[transition-state theory on rev-vdW-DF2//r2SCAN+rVV10] W(110) (clean surface), bis(ethylcyclopentadienyl)ruthenium adsorbed on a full inhibitor layer of butanal (bound by butanal → C4H7O* + ½ H2; 4.0 per nm²), less one molecule per cell,, 1.48 nm² surface unit cell (remark: not checked against measurements; with estimated vibrations): Arrhenius activation energy of molecular desorption (250 °C) = 0.70 eV, log10 of the rate constant of molecular desorption in s⁻¹ (150 °C) = 9.8, log10 of the rate constant of molecular desorption in s⁻¹ (250 °C) = 11.5, log10 of the rate constant of molecular desorption in s⁻¹ (350 °C) = 12.5
[DLPNO-CCSD(T)/CBS//B3LYP-D4 plus ωB97M-V/SMD solvation] reaction CH3C(O)OOH + GeH(OH)(SiH3)2 → CH3COOH + GeH(OH)(SiH3)(OSiH3) in aqueous solution, 1 M in pure H2O, no dissociation, no explicit solvent waters (remark: checked against only a few measurements): Gibbs energy of reaction at 25 °C = -454.9 kJ/mol
[DD-r2SCAN] 4H-carborundum, complex formed by an O interstitial defect and a F-on-C substitution, lowest-energy configuration for each charge state (remark: not checked against measurements): relaxation volume (charge +1, Fermi level at the valence band top) = 9.4 Å³, relaxation volume (charge +1, Fermi level at the conduction band bottom) = 9.9 Å³, slope of the formation energy with tensile biaxial strain in the (001) plane (charge +1, Fermi level at the valence band top) = -268 meV/%, slope of the formation energy with tensile strain under uniaxial stress along [100] (charge +1, Fermi level at the valence band top, minimum over orientations) = -158 meV/%, slope of the formation energy with tensile strain under uniaxial stress along [100] (charge +1, Fermi level at the valence band top, maximum over orientations) = -5 meV/%
[DFT (LDA)] chromium-doped Hf0.5Zr0.5O2 in the polar Pca2_1 phase, Cr on 18.8% of cation sites with compensating V_O on 4.69% of O sites, 0 GPa, Hf13Zr13Cr6O61 quasirandom supercell, single configuration (remark: not checked against measurements): mean optical permittivity = 5.78
[r2SCAN+rVV10//PBE0-D3(BJ)] gas-phase reaction SiCl3CH2CHCH2 → CH2CHCH2 + SiCl3 (remark: not checked against measurements): reaction enthalpy at 298 K = 283.5 kJ/mol
[DD-PBE0 on HSE06 geometries] zinc monoxide, N-on-O substitution, charge +1, spin 1, about C1 symmetry, nucleus: Zn with 3 O at 1.93 to 1.96 Å and 1 N at 2.01 Å, 2.01 Å from the atom with the most spin, mean of 2 alike (remark: this charge is never the stable one; the isotropic part lacks core polarization): isotropic ⁶⁷Zn hyperfine coupling a = -18.0 MHz, axial ⁶⁷Zn hyperfine coupling b (A∥ = a + 2b) = 2.40 MHz
[scalar-relativistic LDA] Cd + Hf system (two neutral atoms in free space), lowest potential curve found, separated-atom asymptote set to zero (remark: not checked against measurements): interaction energy (0.9 Å apart) = 401.8 eV, interaction energy (1 Å apart) = 248.4 eV
[r2SCAN+rVV10] Ni monomer on monolayer WSe2 (remark: this method missed its lab check on barriers): hopping diffusion barrier in the easiest direction = 1.064 eV
[LAK on r2SCAN geometries] a-In-Ga-O (cation ratio In:Ga = 1:1), In atom (bonded to 6 O; 2.75 Å from the defect) at an O vacancy holding one H (charge +1; as H on metal; the missing O was bonded to 3 In and 1 Ga; nearest metals Ga at 1.9 Å, In at 2.2 Å, In at 2.5 Å, In at 2.8 Å and In at 3.2 Å) (remark: such values missed their lab check, which had only other elements; a learned potential made the glass): quadrupole coupling C_Q of ¹¹⁵In = -188 MHz
[DFT-PBEsol] NiSc (space group Pm-3m), r2SCAN-relaxed structure: mean Fermi velocity = 6.00 ×10⁵ m/s
[RPBE on rescaled r2SCAN geometries] moly disilicide (space group I4/mmm), free-standing (101) nanofilm (thickness 0.59 nm), 6-atomic-layer slab, both surfaces Si-terminated, unrelaxed spacing of 0.99 Å to the subsurface Mo layer, ordered O adlayer (7.4 atoms/nm²) on the top surface, T = 300 K, transport along [1-1-1] (remark: not checked against measurements): ballistic conductance per width (Fermi level shifted by -0.2 eV) = 3.58 G₀/nm, ballistic conductance per width (Fermi level shifted by -0.1 eV) = 4.52 G₀/nm, ballistic conductance per width (Fermi level shifted by +0.1 eV) = 2.81 G₀/nm, ballistic conductance per width (Fermi level shifted by +0.2 eV) = 2.87 G₀/nm
[DD-PBE0 on HSE06 geometries] elemental silicon, Os interstitial defect, charge state +1, S = 1/2, approximately D2d symmetry (remark: sensitive to the k-mesh): net spin on all the Os atoms = 0.37 electrons, net spin on all the Si atoms = 0.63 electrons
[ωB97M-V//ωB97X-D3(BJ)] gas-phase PF3 elimination from Mo(PF3)4⁻ yielding Mo(PF3)3⁻ (remark: not checked against measurements): dissociation energy at 0 K = 2.00 eV
[ωB97X-D3(BJ)] intermediate of the gas-phase ligand exchange Cu(Me-amd) + SiH3N(CH3)2 → Cu(N(CH3)2) + SiH3N(C(CH3)(NCH3))(CH3), singlet, with both the old and the new bonds; Me-amd: N,N'-dimethylacetamidinate: Si-N distance (bond that the reaction forms) = 1.92 Å, Si-N Mayer bond order (bond that the reaction forms) = 0.67
[DLPNO-CCSD(T)/CBS//B3LYP-D4 plus ωB97M-V/SMD solvation] Si–Si oxidation in Si(OH)3–SiH3 (Si cluster model) by CH3COOOH(aq), stepwise oxidation mechanism, 3 additional explicit waters, etchant concentration 1 mol/L (remark: this method missed its lab check; the change with temperature is unreliable): log10 of the Eyring rate per bond in s⁻¹ (80 °C, 1 mol/L of etchant) = -2.8
[PBE0-D3(BJ)//ωB97X-D3(BJ)] electron-impact fragmentation of ZrHCl gas into the cation ZrCl⁺ and the atomic anion H⁻ (remark: not checked against measurements): thermochemical threshold energy at 0 K = 8.99 eV
[HSE06 ΔSCF on r2SCAN+rVV10 geometries] clean rutile TiO2(110) surface, C atom (in C3H9Si; bonded to 3 H and Si; C-Si 1.87 Å) of the adsorbed product of the step SiMe3(NMe2) → SiMe3* + NMe2*, at a coverage of 0.87/nm² (remark: not checked against measurements; the product may have lower forms): core-level C 1s binding-energy shift (relative to C bonded to 3 H and Si in gaseous SiMe3(NMe2)) = 0.13 eV
[harmonic transition-state theory on RPBE//rev-vdW-DF2] reaction of adsorbed N,N'-diisopropylacetamidinate with adsorbed H2O to give adsorbed N,N'-diisopropylacetamidine and adsorbed OH on Co(0001), HiPr-amd: N,N'-diisopropylacetamidine, iPr-amd: N,N'-diisopropylacetamidinate: log10 of the forward rate constant in s⁻¹ (200 °C, per site at unit coverages) = 6.1, log10 of the forward rate constant in s⁻¹ (300 °C, per site at unit coverages) = 6.9, log10 of the forward rate constant in s⁻¹ (400 °C, per site at unit coverages) = 7.5, log10 of the backward rate constant in s⁻¹ (300 °C, per site at unit coverages) = 10.8
[HSE06 (relaxed in HSE06)] N on O's site in amorphous InGaZnO4, at an O site originally bonded to Ga at 1.93 Å, Zn at 1.95 Å, Ga at 1.97 Å (remark: a learned potential made the glass; not checked against measurements, and a related check on crystals missed; one site in one model): transition level below conduction band (0/-1) = 0.35 eV, transition level above valence band (0/-1) = 2.38 eV
[LAK on r2SCAN geometries] amorphous In-Ga-Zn oxide (In:Ga:Zn = 4:2:3), Zn atom (bonded to 4 O at 1.91 to 2.05 Å), defect-free, quenched sample 1 (remark: such values missed their lab check; a learned potential made the glass): quadrupole coupling C_Q of ⁶⁷Zn = -13.0 MHz
[ωB97M-V without VV10//ωB97X-D3(BJ)] gaseous Mo(iPrCp)H2, name: dihydrido(isopropylcyclopentadienyl)molybdenum: dipole moment = 3.66 D
[ωB97M-V//ωB97X-D3(BJ)] gas-phase dissociation TaCl4(acac) → TaCl3(acac) + Cl, acac: acetylacetonato (remark: not checked against measurements): bond dissociation energy at 0 K = 3.86 eV
[scalar-relativistic LDA] an isolated pair of neutral Ba and Hf atoms, lowest electronic state found, relative to the separate atoms (remark: not checked against measurements): interaction energy (0.9 Å apart) = 473.4 eV, interaction energy (1 Å apart) = 301.8 eV
[r2SCAN + a Boltzmann size-effect model] BeCu (space group Pm-3m), (111) surface orientation, [10-1] transport direction, no grain boundaries, purely diffuse surface scattering (remark: not checked against measurements; its bulk resistivity comes from a calculation that missed its lab check): square-wire resistivity at 295 K (5 nm wide) = 17.8 μΩ cm, square-wire resistivity at 295 K (10 nm wide) = 10.7 μΩ cm, square-wire resistivity at 295 K (20 nm wide) = 7.12 μΩ cm
[harmonic transition-state theory on RPBE//rev-vdW-DF2] reaction Ni(EtCp)* + H* → Ni* + EtCpH* on Ni/Si-terminated NiSi(111), EtCpH: 1-ethylcyclopentadiene (remark: the saddle is only one stage's, and another may be higher; DFT didn't follow the whole path): log10 of the forward rate constant in s⁻¹ (200 °C, per site at unit coverages) = -8.4, log10 of the forward rate constant in s⁻¹ (300 °C, per site at unit coverages) = -4.5, log10 of the forward rate constant in s⁻¹ (400 °C, per site at unit coverages) = -1.8, log10 of the backward rate constant in s⁻¹ (300 °C, per site at unit coverages) = 1.0
[harmonic transition-state theory on RPBE//rev-vdW-DF2] AlH3Cl + RuCl3 → RuHCl3 + AlH2Cl reaction with all species adsorbed on Al-terminated RuAl(100) (remark: a bond is so stretched that an adsorbate may be little more than its pieces; the barrier may be far too high, as the path may not begin at the reactant's lowest pose; no saddle was found on the path): log10 of the forward rate constant in s⁻¹ (200 °C, per site at unit coverages) = 3.9, log10 of the forward rate constant in s⁻¹ (300 °C, per site at unit coverages) = 5.8, log10 of the forward rate constant in s⁻¹ (400 °C, per site at unit coverages) = 7.1
[ωB97M-V without VV10//ωB97X-D3(BJ)] gaseous BH(OH), name: hydrido(hydroxo)boron (remark: not checked against measurements): mean static electronic polarizability = 3.74 Å³
[optB88-vdW//rev-vdW-DF2] reaction Mo(C2H5)Cp2Cl* → Mo(C2H4)Cp2Cl* + H* on Mo(110) (remark: this method puts whole depositions too far uphill): reaction energy (each species adsorbed separately) = -0.97 eV
[r2SCAN+rVV10] bare TiSi2(001) in the C54 phase, HfCl4 adsorbed on a full inhibitor layer of bis(dimethylamino)dimethylsilane (bound by SiMe2(NMe2)2 → SiC4H12N* + C2H6N*; 1.3 per nm²), less one molecule per cell,, 1.57 nm² surface unit cell (remark: not checked against measurements; includes a rearrangement of the surface; the slab has a lower form): molecular adsorption energy (negative if bound) = -3.90 eV
[PBEsol on rescaled r2SCAN geometries] iridium (space group Fm-3m), free-standing (110) nanofilm (thickness 0.68 nm), 5-atomic-layer slab, ordered F adsorption on the top side at a coverage of 9.5 × 10¹⁴ atoms/cm² (remark: functionals differ widely on its moments): largest atomic magnetic moment = 0.00 μB
[ωB97M-V//ωB97X-D3(BJ)] gaseous GeMe3, name: trimethylgermanium: Ge 4p share of the orbital emptied by vertical ionization = 63 %, Ge 4s share of the orbital emptied by vertical ionization = 11 %, C 2p share of the orbital emptied by vertical ionization = 11 %, H 1s share of the orbital emptied by vertical ionization = 10 %, root-mean-square radius of the orbital emptied by vertical ionization = 1.8 Å
[rev-vdW-DF2//r2SCAN+rVV10] pristine rutile SnO2(110), ligand transfer O* + SF4 → O-SF3* + F*, which hands F to a top Sn atom (originally bonded to 5 O), surface unit cell of 1.29 nm² (remark: not checked against measurements; sensitive to the slab's thickness): reaction energy (from the separated reactants to the product) = -1.71 eV